| crystal | space group | case | theory | remark | result |
|---|---|---|---|---|---|
| ordered In0.75Al0.25As | No. 215 | Ni_{Al}, ordered alloy | HSE06 | this method missed its lab check on levels | emission width at 300 K (electron capture at charge 0) 0.25 eV |
| amorphous indium gallium oxide with an atomic In:Ga ratio of 2:1 | - | O atom (bonded to 2 In and 1 Ga; to 3 In and 1 Ga without the defect; 3.20 Å from the defect) at an O vacancy (charge +2; the missing O was bonded to 3 In and 1 Ga; nearest metals Ga at 2.1 Å, In at 2.4 Å, In at 2.6 Å, Ga at 3.2 Å and In at 3.3 Å) | r²SCAN | such values missed their lab check; a learned potential made the glass | quadrupole coupling C_Q of ¹⁷O 5.51 MHz; field-gradient asymmetry η 0.48 |